We ran r2SCAN molecular dynamics on the silicon recoil atom in silicon (Si) [Fd-3m] (bonded to 4 Si, 144-atom cell at 0 K, kicked along [-0.17 -0.23 1], 39° from pointing at a bonded neighbour, on a line that passes 1.5 Å from the Si atom 1.8 Å ahead) and found that its maximum kinetic energy of any atom other than the PKA at a recoil energy of 6.91 eV is 1.9 eV, its maximum kinetic energy of any atom other than the PKA at a recoil energy of 9.95 eV is 2.3 eV, its maximum kinetic energy of any atom other than the PKA at a recoil energy of 11.9 eV is 2.5 eV, its maximum kinetic energy of any atom other than the PKA at a recoil energy of 14.3 eV is 2.8 eV, its maximum kinetic energy of any atom other than the PKA at a recoil energy of 17.2 eV is 3.1 eV and its maximum kinetic energy of any atom other than the PKA at a recoil energy of 18.8 eV is 3.3 eV.